Simulation summary

* monoclinic C10H14N4S2 (P21/c, #14): r2SCAN+rVV10 energy separation ΔE to the next valence band 0.00 eV
* tetragonal aluminum phosphide (AlP) (P42/mnm, #136): DFT (r2SCAN) energy separation ΔE to the next valence band 0.00 eV
* monoclinic NaHgBrF2 (P21/m, #11): r2SCAN+rVV10 energy separation ΔE to the next valence band 0.06 eV
* orthorhombic KNaAuSb (Amm2, #38): r2SCAN+rVV10 energy separation ΔE to the next valence band 0.41 eV
* Ca3AsCl3 (Pm-3m): r2SCAN+rVV10 energy separation ΔE to the next valence band 0.00 eV
* monoclinic Rb2PbP2O7 (C2/c, #15): DFT (r2SCAN) energy separation ΔE to the next valence band 0.05 eV
* C3H8ClNO2 (P212121): r2SCAN+rVV10 energy separation ΔE to the next valence band 0.00 eV
* rhombohedral Cs2Rb2BeAs2 (R-3m, #166): r2SCAN+rVV10 energy separation ΔE to the next valence band 0.23 eV
* tetragonal Cu10Zn2Sb4S13 (I-42m, #121): DFT (r2SCAN) energy separation ΔE to the next valence band 0.00 eV
* C12H10Cl2N2O6 (P-1): r2SCAN+rVV10 energy separation ΔE to the next valence band 0.18 eV
* C8H9N3O2 (P-1): r2SCAN+rVV10 energy separation ΔE to the next valence band 0.01 eV
* monoclinic K3ErY2Se6 (C2/m, #12): r2SCAN+rVV10 energy separation ΔE to the next valence band 0.00 eV
* tetragonal ordered LiBr0.5Cl0.5 (P-4m2, #115): DFT (r2SCAN) energy separation ΔE to the next valence band 0.00 eV
* orthorhombic ordered Mg0.25Cd0.75O (Pmmm, #47): DFT (r2SCAN) energy separation ΔE to the next valence band 0.02 eV
* monoclinic Rb2ZrSi2O7 (P21/m, #11): DFT (r2SCAN) energy separation ΔE to the next valence band 0.01 eV
* RbSbF6 (R-3): DFT (r2SCAN) energy separation ΔE to the next valence band 0.00 eV
* cubic Cs3RhH6 (Fm-3m, #225): DFT (r2SCAN) energy separation ΔE to the next valence band 0.00 eV
* monoclinic K3ScBr6 (P21/c, #14): r2SCAN+rVV10 energy separation ΔE to the next valence band 0.00 eV
* tetragonal Sr2ZnO2BrCl (I4mm, #107): DFT (r2SCAN) energy separation ΔE to the next valence band 1.47 eV
* Li2PrCoH8 (P-3m1): DFT (r2SCAN) energy separation ΔE to the next valence band 0.90 eV
* triclinic C8H5BrO4 (P-1, #2): r2SCAN+rVV10 energy separation ΔE to the next valence band 0.00 eV
* orthorhombic Rb2CaZnAs2 (Ibam, #72): r2SCAN+rVV10 energy separation ΔE to the next valence band 0.17 eV
* orthorhombic lanthanum oxyfluoride (LaOF) (Pnma, #62): DFT (r2SCAN) energy separation ΔE to the next valence band 0.00 eV
* orthorhombic Na5NbS4Cl2 (Amm2, #38): r2SCAN+rVV10 energy separation ΔE to the next valence band 0.22 eV
* orthorhombic Rb2CuAuO4 (Amm2, #38): DFT (r2SCAN) energy separation ΔE to the next valence band 0.10 eV
* monoclinic Ca3OTe2 (C2/c, #15): r2SCAN+rVV10 energy separation ΔE to the next valence band 0.00 eV
* LiZnPO4 (Pna21): DFT (r2SCAN) energy separation ΔE to the next valence band 0.00 eV
* NaVN2 (I-42d): DFT (r2SCAN) energy separation ΔE to the next valence band 0.00 eV
* orthorhombic Bi3NbO7 (C2221, #20): DFT (r2SCAN) energy separation ΔE to the next valence band 0.00 eV
* rhombohedral silicon phosphide (SiP) (R3m, #160): r2SCAN+rVV10 energy separation ΔE to the next valence band 1.35 eV
* cubic ordered Mg0.5Zn0.5InF3 (Fm-3m, #225): DFT (r2SCAN) energy separation ΔE to the next valence band 0.13 eV
* tetragonal LiHgPO4 (P-421m, #113): DFT (r2SCAN) energy separation ΔE to the next valence band 0.00 eV